Calculations on fcc Rh(111) substrate with a thin melt-and-quench Al2O3 coating (overlayer of 50 atoms/nm², configurational average (n = 2), 100 Å² surface supercell) with r2SCAN (remark: a learned potential made the layer) yield a mean Rh-Al bond length at the interface with the substrate, added-atom bonds only of 2.85 Å and a mean Rh-O bond length at the interface with the substrate, added-atom bonds only of 2.19 Å.